InGa4P5 in R3m, +2% uniaxial strain along [0001], other dimensions held | MACE-MPA-0 (machine-learned potential) | total energy per atom referenced to zero strain: 3.881 meV/atom | uniaxial stress (+ tensile, − compressive): 2.779 GPa
ordered Sr$_2$Si$_{0.5}$Ge$_{0.5}$O$_4$ in F222, sheared by +1.5% between the [100] and [001] axes | r2SCAN | total energy per atom referenced to zero strain: 0.294 meV/atom | shear stress: 0.403 GPa
Ag$_5$Al in P4/mmm, under uniaxial strain of +1.5% in the [100] direction, other dimensions fixed | PET-OMAD-S (machine-learned potential) | total energy per atom referenced to zero strain: 1.653 meV/atom | uniaxial stress (+ tensile, − compressive): 2.149 GPa
InAlP2 in R3m, +1% biaxial strain in the (11-20) plane | PBEsol | total energy per atom referenced to zero strain: 2.116 meV/atom | half-trace of the in-plane stress tensor (compression negative): 1.476 GPa
Bi$_4$MgO$_8$ in P$\bar{1}$, (001) in-plane biaxial strain of -1% | r2SCAN | total energy per atom referenced to zero strain: 1.668 meV/atom | half-trace of the in-plane stress tensor (compression negative): -1.772 GPa
AsISr$_2$ in R$\bar{3}$m, under uniaxial strain of +1.5% in the [1$\bar{1}$00] direction | CHGNet 0.3.0+D3(BJ) (machine-learned potential) | total energy per atom referenced to zero strain: 0.439 meV/atom | uniaxial stress (+ tensile, − compressive): 0.278 GPa
AsClSr$_2$ in R$\bar{3}$m, (0001) in-plane biaxial strain of +2% | r2SCAN | total energy per atom referenced to zero strain: 5.211 meV/atom | half-trace of the in-plane stress tensor (compression negative): 1.304 GPa
ordered In$_{0.5}$Al$_{0.5}$Sb in P$\bar{4}$m2, (001) in-plane biaxial strain of +0.8% | PBEsol | total energy per atom referenced to zero strain: 0.862 meV/atom | half-trace of the in-plane stress tensor (compression negative): 0.539 GPa
Ag$_3$PO$_4$ (silver phosphate) in P$\bar{3}$m1, under uniaxial strain of -0.5% in the [11$\bar{2}$0] direction | r2SCAN+D4 | total energy per atom referenced to zero strain: 0.078 meV/atom | uniaxial stress (+ tensile, − compressive): -0.374 GPa
AsO$_6$SbSc$_2$ in R3m, (10$\bar{1}$0) in-plane biaxial strain of -0.8% | r2SCAN-L | total energy per atom referenced to zero strain: 1.258 meV/atom | half-trace of the in-plane stress tensor (compression negative): -1.072 GPa
InVO4 in Cmcm, +0.8% uniaxial strain along [100] | LDA | total energy per atom referenced to zero strain: 0.377 meV/atom | uniaxial stress (+ tensile, − compressive): 1.153 GPa
zinc-blende cadmium telluride in F$\bar{4}$3m, under uniaxial strain of +3% in the [001] direction, other dimensions fixed | PBEsol | total energy per atom referenced to zero strain: 4.329 meV/atom | uniaxial stress (+ tensile, − compressive): 1.526 GPa
antiperovskite AlCTi$_3$, (001) in-plane biaxial strain of +1.2% | PET-MAD-S 1.6 (machine-learned potential) | total energy per atom referenced to zero strain: 3.577 meV/atom | half-trace of the in-plane stress tensor (compression negative): 3.286 GPa
CaZnOS (calcium zinc oxysulfide) in P6$_3$mc, under uniaxial strain of -1.5% in the [11$\bar{2}$0] direction | MACE-MPA-0 (machine-learned potential) | total energy per atom referenced to zero strain: 1.208 meV/atom | uniaxial stress (+ tensile, − compressive): -1.479 GPa
Sn7Se2Te5 in C2/m, +3% shear strain between [100] and [010] | PET-OMAD-S (machine-learned potential) | total energy per atom referenced to zero strain: 4.191 meV/atom | shear stress: 1.509 GPa
AlBAs2 in P-4m2, +0.75% biaxial strain in the (001) plane | r2SCAN | total energy per atom referenced to zero strain: 1.155 meV/atom | half-trace of the in-plane stress tensor (compression negative): 1.348 GPa